DFT results

Within PBEsol, diyttrium carbide electride (space group #166) is found to have an a-axis lattice constant of 3.566 Å and a c of 18.215 Å. Experimentally, it has a = 3.617, c = 17.96 Å (anti-CdCl2 type).

Within r²SCAN0, red bronze KMo3O9 is found to have a calculated band gap of 1.75 eV.